Computed values

formula & symmetry & functional & calculated bandgap energy [eV] \\
\hline
Pd2PtCu2 & Pm, #6 & HISS & 0.00 \\